HSE06 hybrid DFT gives LaPdSn [P-62m] (+4.5% uniaxial strain along [11-20]) a lowest optical phonon at the zone centre (negative if imaginary) of 68.09 cm⁻¹. DFT-LDA predicts that Sr2AsCl [R-3m] (+2% biaxial strain in the (0001) plane) has an energy relative to the unstrained cell of 4.557 meV/atom and a mean in-plane stress, positive in tension of 1.282 GPa.